First-principles data

r2SCAN+rVV10 run on isolated Cu adatom on a 1T-PtS2 monolayer (remark: may depend on the cell and k-mesh) finished: shortest adatom–S bond length at the global-minimum site = 2.27 Å, height h at the preferred adsorption site, above the top atom of the clean surface = 1.19 Å, Bader charge q in the most favorable site = 0.54 e, adatom local spin magnetic moment, magnitude, by Hirshfeld analysis at the energetically most favourable site = 0.04 Bohr magnetons
r2SCAN+rVV10 run on isolated Al atom on a WS2 monolayer under 1.5% in-plane biaxial tensile strain (remark: may depend on the cell and k-mesh) finished: shortest adatom–S bond length at the global-minimum site = 2.59 Å, height h at the preferred adsorption site, above the top atom of the clean surface = 1.78 Å, Bader charge q in the most favorable site = 0.97 e, adatom local spin magnetic moment, magnitude, by Hirshfeld analysis at the energetically most favourable site = 0.00 Bohr magnetons